{"formula": "HfZrTi2Sn2S12", "sg": "P1, triclinic", "xc": "PET-OMat-S+D3(BJ) (machine-learned potential)", "volume per atom [Å³ per atom]": 21.0}
{"formula": "Hf2Rh6C", "sg": "Fm-3m", "case": "(111) surface, 9.2 Å film", "xc": "DFT-PBEsol", "vacuum work function [eV]": 5.20}
{"formula": "Pt2Al3", "sg": "P-3m1", "case": "In substituting for Al (6-fold site), 1 in 27", "xc": "BLYP", "near-Fermi-level density of states (DOS, window half-width ≈ 0.4 eV) [states/eV per atom]": 0.192}
{"formula": "ε-Fe2N-type W2C", "case": "tungsten-site gold (Au_W), 1 in 18", "xc": "DFT (LDA)", "near-Fermi-level density of states (DOS, window half-width ≈ 0.4 eV) [states/eV per atom]": 0.486}